Computed values

gaseous HfCp2H⁺, singlet, cation of: bis(cyclopentadienyl)hydridohafnium
functional: ωB97X-D3(BJ)
length of the shortest bond between central Hf and ligand C: 2.434 Å
longest center-to-ligand Hf–C distance: 2.455 Å
central atom–ligand distance d(Hf–H): 1.822 Å
∠Cp–Hf–Cp: 140 °
Cp(centroid)–Hf–H angle: 104 °